Computed values

| Compound | Space group | Theory | Unscreened Drude plasma frequency ħω_p [eV] | Minimum Drude plasma frequency over polarization directions [eV] | Lowest plasmon energy [eV] | Absorptance averaged over the solar spectrum in the opaque limit [%] | Visible light transmission (VLT) through a 10 nm film [%] | Hyperbolic window width [eV] |
|---|---|---|---|---|---|---|---|---|
| hexagonal ZrNiP | P6_3/mmc, hexagonal | r²SCAN | 4.20 | 3.93 | 17.65 | 52 | 31 | 0.00 |